{"compound": "PtSnGe", "space_group": "F-43m, cubic", "method": "DFT-r2SCAN", "volume [Å³ per atom]": 21}
{"compound": "V2Ru3Rh3", "space_group": "Pmmm, orthorhombic", "method": "DFT-r2SCAN", "interband ε2 (3 eV)": 25, "interband ε2 (5 eV)": 7.0}
{"compound": "AlSnTaO6", "space_group": "P-31c, trigonal", "method": "DFT-r2SCAN", "energy above hull [meV/atom]": 72, "cohesive energy [eV/atom]": 6.23, "density [g/cm³]": 7.29, "formation energy with spin-orbit coupling [eV/atom]": -2.686}
{"compound": "ZrAu3Zn2", "space_group": "P-3m1, trigonal", "method": "DFT-r2SCAN", "absorption of a small sphere in water (400 to 700 nm) [μm²/μm³]": 17, "absorption of a small sphere in water (700 to 1350 nm) [μm²/μm³]": 4.6}
{"compound": "Na2ReN3", "space_group": "Cmc21, orthorhombic", "method": "DFT-r2SCAN", "distance to the next valence band [eV]": 0.00}
{"compound": "K2MnSnBr6", "space_group": "R-3, rhombohedral", "method": "r2SCAN+U+rVV10", "sizes of spin moments (with spin-orbit coupling, Mn) [μB]": 4.54}
{"compound": "CuFeCrO4", "space_group": "P4122, tetragonal", "method": "r2SCAN+U", "magnetic moment [μB per atom]": 0.8}
{"compound": "C20H20F6O4PS8", "space_group": "P-1", "method": "r2SCAN+rVV10", "colour CIELAB (L*)": 39, "colour CIELAB (a*)": -1, "colour CIELAB (b*)": -13, "colour CIELAB (C*)": 13}
{"compound": "Pd12In3Sb", "space_group": "P4/mmm, tetragonal", "method": "DFT-r2SCAN", "field gradient Vzz (Sb) [×10²¹ V/m²]": 0.39, "field gradient's asymmetry (Sb)": 0.00, "quadrupole coupling size (Sb) [MHz]": 5.16, "highest NQR line (Sb) [MHz]": 1.55}
{"compound": "Mg2Pd9Te", "space_group": "P4/mmm, tetragonal", "method": "DFT-r2SCAN", "absorption of a small sphere in water (400 to 700 nm) [μm²/μm³]": 15, "absorption of a small sphere in water (700 to 1350 nm) [μm²/μm³]": 4.5}
{"compound": "C3H3N3O2", "space_group": "P21/c", "method": "r2SCAN+rVV10 shifted to the HSE06 gap", "onset of direct absorption at 1 per μm [eV]": 3.39, "calculated onset above band gap [eV]": 0.01, "onset of direct absorption at 10 per μm [eV]": 3.54, "direct absorption at 589 nm [per μm]": 0.00, "efficiency of an ideal solar cell 0.5 μm thick by direct absorption [%]": 1.7}
{"compound": "Y2RuIr", "space_group": "P4/mmm, tetragonal", "method": "DFT-r2SCAN", "formation energy [eV per atom]": -0.6}
{"compound": "Sc2OsIr", "space_group": "Fm-3m", "method": "DFT-r2SCAN", "formation energy [eV per atom]": -0.8}
{"compound": "Mg3Cd(CO3)4", "space_group": "R32", "method": "DFT-r2SCAN", "hole mass (in the ab plane) [m_e]": 15}
{"compound": "CaYPtZn", "space_group": "Amm2", "method": "DFT-r2SCAN", "unscreened plasma energy of free electrons [eV]": 3.54, "least unscreened plasma energy over polarisations [eV]": 3.38, "lowest plasmon [eV]": 12.07, "plasmonic quality −ε1/ε2 at 633 nm": 0.63, "sunlight absorbed by an opaque piece [%]": 35, "daylight through a 10 nm film [%]": 38}
{"compound": "MgCrSi2O6", "space_group": "C2/c", "method": "r2SCAN+U shifted to the HSE06 gap", "refractive index at long wavelengths": 1.70, "electronic permittivity": 2.90, "refractive index at 589 nm": 1.72, "birefringence at long wavelengths": 0.026, "birefringence at 589 nm": 0.027, "Abbe number": 47}
{"compound": "Y4RuZn3", "space_group": "Pmmm, orthorhombic", "method": "DFT-r2SCAN", "plasma frequency [eV]": 3.76, "rms Fermi velocity [×10⁵ m/s]": 3.89, "resistivity times mean free path [×10⁻¹⁶ Ω m²]": 15.2, "lowest plasma frequency [eV]": 3.08, "highest plasma frequency [eV]": 4.25, "resistivity times mean free path along best axis [×10⁻¹⁶ Ω m²]": 12.6}
{"compound": "stannite copper manganese tin sulfide", "method": "DFT-r2SCAN", "shear modulus [GPa]": 25.6, "Young's modulus [GPa]": 68.8, "Poisson ratio": 0.34, "density [g/cm³]": 4.38, "hydrostatic bulk modulus [GPa]": 72.4, "universal anisotropy index": 0.97, "expt.": "density = 4.343 g/cm³ (tetragonal, X-ray density)"}
{"compound": "Cu2Au5In", "space_group": "I4/mmm, tetragonal", "method": "DFT-r2SCAN", "colour CIELAB (L*)": 82, "colour CIELAB (a*)": 11, "colour CIELAB (b*)": 6, "colour CIELAB (C*)": 12}
{"compound": "La2YRhPd2Sn3", "space_group": "Amm2, orthorhombic", "method": "DFT-r2SCAN", "elastic constant (C11) [GPa]": 144, "elastic constant (C12) [GPa]": 76.7, "elastic constant (C13) [GPa]": 78.2, "elastic constant (C22) [GPa]": 150, "elastic constant (C23) [GPa]": 57.8, "elastic constant (C33) [GPa]": 148}
{"compound": "lanthanum nickel dicarbide (LaNiC2)", "space_group": "Cc, monoclinic", "method": "DFT-r2SCAN", "states at the Fermi level per eV per atom of its element (La 5d)": 0.60, "states at the Fermi level per eV per atom of its element (La 4f)": 0.076, "states at the Fermi level per eV per atom of its element (Ni 3d)": 0.48, "states at the Fermi level per eV per atom of its element (C 2p)": 0.16}
{"compound": "FeBAs2O6", "space_group": "C2/c", "method": "r2SCAN+U+rVV10", "field gradient Vzz (As) [×10²¹ V/m²]": -25.2, "field gradient's asymmetry (As)": 0.10, "quadrupole coupling size (As) [MHz]": 189, "highest NQR line (As) [MHz]": 94.8}
{"compound": "C21H15NO3", "space_group": "P-1", "method": "r2SCAN+rVV10", "mean Bader charge (C) [e]": 0.16, "mean Bader charge (H) [e]": 0.10, "mean Bader charge (O) [e]": -1.20, "mean Bader charge (N) [e]": -1.28}
{"compound": "MnTc2O8", "space_group": "C2/m, monoclinic", "method": "r2SCAN+rVV10 shifted to the HSE06 gap", "calculated onset above band gap [eV]": 0.07, "onset of direct absorption at 10 per μm [eV]": 2.71, "direct absorption at 589 nm [per μm]": 0.00, "efficiency of an ideal solar cell 0.5 μm thick by direct absorption [%]": 10.0}